Simulation summary

formula & functional & result \\
\hline
GaIn[Ir(CN)$_{6}$]2 & PBE-D3 & volumetric elastic modulus 38.1 GPa; magnitude of the H$_{2}$O adsorption energy 31.8 kJ mol⁻¹; density 2.55 g cm⁻³ \\
GaIn[Rh(CN)$_{6}$]2 & r²SCAN-D4 & volumetric elastic modulus 38.7 GPa; magnitude of the H$_{2}$O adsorption energy 34.1 kJ mol⁻¹; largest cavity diameter 3.81 Å \\